With r²SCAN on HSE06 geometries, we obtain for the F_C–P_C pair in 4H-SiC (4H polytype, charge +1, spin 1/2, on the quasi-cubic site of C and the quasi-cubic site of C, about C1 symmetry, nucleus: P with 4 Si at 2.16 to 2.24 Å, part of the defect, 3.54 Å from the atom with the most spin) a Voronoi spin population of the atom of 0.021 electrons. With HSE06 hybrid DFT, we obtain for the Ba_Hf–Nb_Hf pair in monoclinic HfO2 (space group No. 14) (charge -2, spin 1/2, about C1 symmetry, nucleus: Hf with 7 O at 2.05 to 2.25 Å, 3.49 Å from the atom with the most spin) a Voronoi spin population of the atom of 0.002 electrons and a d-projected spin magnetization within the atom's PAW sphere of 0.001 electrons.